{"compound": "single Ru adatom on Zn-substituted Cu(100) (Zn in 1/4 of the top layer)", "method": "transition-state theory on r2SCAN+rVV10", "remark": "not checked against measurements; the added element's arrangement is assumed", "adatom hop rate per path along the easy diffusion direction at 25 °C [s⁻¹]": 0.0055, "adatom hop rate per path along the easy diffusion direction at 100 °C [s⁻¹]": 5.3, "adatom hop rate per path along the easy diffusion direction at 250 °C [s⁻¹]": 13000, "adatom hop rate per path along the easy diffusion direction at 400 °C [s⁻¹]": 1e+06}